C interstitial near the nitrided SiO$_{2}$–4H-SiC(11$\bar{2}$0) interface, within the a-SiO$_{2}$ film, 5.3 Å away from interface no. 2, (1 O, 1 Si)-coordinated at net charge +2, (1 O, 2 Si)-coordinated at net charge -1 / DFT-r2SCAN (remark: one site in one model; one charge is only metastable; includes a wider rearrangement of the stack; the same calculation in HSE06 missed its lab check) / position of the +2/+1 charge transition level relative to the valence-band maximum of 4H-SiC -0.35 eV / position of the +2/0 charge transition level relative to the valence-band maximum of 4H-SiC -0.24 eV / position of the +1/0 charge transition level relative to the valence-band maximum of 4H-SiC -0.12 eV / position of the 0/-1 charge transition level relative to the valence-band maximum of 4H-SiC 2.88 eV